Calculated properties

[DFT (r2SCAN)] TaN [P-6m2], free-standing 1.34 nm diameter [0001] nanowire, 38 atoms per repeat, as Ta19N19: fraction of bulk bonds broken in the ideal cut (bond cutoff 2.67 Å) = 14 %, ratio of undercoordinated to total atoms Nuc/N_tot for the ideal bulk truncation = 39 %